Calculated properties

ZrSnS2Se2 (P2/m, No. 10), 2D sheet, N = 3 layers
functional: PBE+D3(BJ)
mean distance to the nearest neighbour: 2.613 Å
height between the outermost atoms: 15.04 Å
mean spacing of the layers: 5.901 Å

(010) beta-pentalithium aluminate surface, 6.4 Å thick layer
functional: WC
ionization energy: 4.73 eV

SrIn2P2 (P63/mmc, No. 194), neutral In(Sr) center, 30-atom supercell
functional: GGA-PBE
remark: doubtful: the moment doesn't fit the electron count, so bands are partly filled on this k-mesh
net spin moment of the cell: 0.555 μB
largest spin moment on one atom: 0.085 μB

In2Ga4ScAlO12 (P1, No. 1)
functional: HSE
calculated band gap: 4.17 eV

4H-carborundum, neutral V(C) center (site 1 of 2), carbon-rich, 32 atoms/cell
functional: PET-MAD-S 1.6 (machine-learned potential)
formation energy: 4.52 eV

LaHg2 (P6/mmm, No. 191), neutral O(i) center, -1% biaxial (0001) strain, 36-atom supercell, La-rich conditions
functional: MACE-MPA-0 (machine-learned potential)
formation energy: -3.86 eV

orthorhombic PtSi (Pnma), Zn substituting for Pt, 1 in 16
functional: SevenNet-0 (machine-learned potential)
substitution energy: 1.48 eV

(010) MoGeSi surface (Fdd2, No. 43), 4.4 Å thick layer
functional: r²SCAN
surface energy: 1.76 J/m2

HfTiN2 (P-6m2, No. 187)
functional: GGA-PBEsol
density of states within about 0.2 eV of the Fermi level: 0.267 states/eV per atom
mean Fermi velocity: 4.250 10⁵ m/s
shear modulus (Hill average): 159.7 GPa
Young's modulus (Hill average): 402.7 GPa
elastic constant C11: 543.5 GPa
elastic constant C12: 155.7 GPa

(001) C54 titanium digermanide surface (Fddd, No. 70), 13.2 Å thick layer
functional: GGA-PBE
work function: 4.10 eV

CsGaS2-mC16 (C2/c)
functional: HSE06@PBE
calculated band gap: 4.04 eV

orthorhombic tridymite (silicon(IV) oxide) (C2221, No. 20), (110) face, 4.4 Å thick layer
functional: PBE+D4
ionization energy: 8.54 eV
expt.: SiO2 (amorphous): ionisation energy 9.4 eV